[SevenNet-l3i5 (machine-learned potential)] Hf2WN (Immm): energy of formation = -0.66 eV/atom
[r2SCAN] ordered Ba0.5Sr0.5 (Cmmm): energy of formation = 0.00 eV/atom
[PBEsol] Cs4Cu4TeSe3 (Cm): energy of formation = -0.65 eV/atom
[PET-MAD-S 1.6 (machine-learned potential)] stannite SnCdAg2Se4: energy of formation = -0.41 eV/atom; vs experiment: SnCdAg2Se4 (orthorhombic, Cmc21): formation enthalpy -300.8 kJ/mol, or -0.3897 eV/atom (298 K, EMF)
[LDA] Al3GaN3Sb (P3m1): energy of formation = -1.12 eV/atom
[r2SCAN] AlTa2ZrC2 (P6_3/mmc): energy of formation = -0.78 eV/atom
[LDA] Pb3S2Br2 (C2/m): energy of formation = -0.83 eV/atom
[r2SCAN] BaCuPF (P4/nmm): energy of formation = -1.96 eV/atom
[r2SCAN+SOC] ordered Mg0.8Zn0.2S0.6Se0.4 (R3m): energy of formation = -1.45 eV/atom
[HSE06] LaAuPdGe2 (I-4m2) (remark: doubtful: it includes the strain energy of another functional's geometry): energy of formation = -0.84 eV/atom
[HSE06] Ti6ZrHf2CN2 (Cm): energy of formation = -0.90 eV/atom
[HSE06] ZnZr5 (P4/mmm): energy of formation = -0.05 eV/atom
[PBEsol] VCu3S4 (P-43m): energy of formation = -0.51 eV/atom
[r2SCAN] WCrSr2O6 (I4/m): energy of formation = -2.82 eV/atom
[PBEsol] ZnHgMgTe3 (Cm): energy of formation = -0.44 eV/atom
[HSE06] Ag4Pt3Pd2 (Fmm2): energy of formation = -0.03 eV/atom
[WC] Ga5FeSc (P4/mmm): energy of formation = -0.44 eV/atom
[HSE06] SnAu2BaO2Se2 (C2): energy of formation = -1.00 eV/atom
[LDA] Ge2AsPSe2 (P-1) (remark: doubtful: it includes the strain energy of another functional's geometry): energy of formation = -0.05 eV/atom
[r2SCAN] AlCd2AsN4 (Pmn2_1): energy of formation = -0.24 eV/atom
[r2SCAN-L] Cs2RbWF6 (Fm-3m): energy of formation = -2.47 eV/atom
[HSE06] LaPtAl3 (I4mm): energy of formation = -0.98 eV/atom
[SevenNet-0 (machine-learned potential)] CuAgAsO4 (I-4): energy of formation = -0.80 eV/atom
[PBEsol] ReLi2Cl6 (R-3) (remark: doubtful: it includes the strain energy of another functional's geometry): energy of formation = -1.25 eV/atom
[HSE06] Sn2Pb2CdTe5 (Imm2): energy of formation = -0.37 eV/atom
[PBEsol+D3] GaLuO3 (Imma) (remark: doubtful: it includes the strain energy of another functional's geometry): energy of formation = -2.74 eV/atom
[optB88-vdW] Ta2Nb2CN3 (P3m1) (remark: doubtful: it includes the strain energy of another functional's geometry): energy of formation = -1.10 eV/atom
[PET-OMAD-S (machine-learned potential)] TlKSe2 (I4/mcm): energy of formation = -0.63 eV/atom
[LDA] ordered Rb0.8K0.2H (R-3m) (remark: doubtful: it includes the strain energy of another functional's geometry): energy of formation = -0.28 eV/atom
[LDA] PtNi3Si8 (Pm-3m): energy of formation = -0.45 eV/atom
[PBEsol] ordered Ti0.5Hf0.5S0.5Se1.5 (P3m1) (remark: doubtful: it includes the strain energy of another functional's geometry): energy of formation = -1.29 eV/atom
[HSE06] Al4InN4Sb (R3m) (remark: doubtful: it includes the strain energy of another functional's geometry): energy of formation = -0.80 eV/atom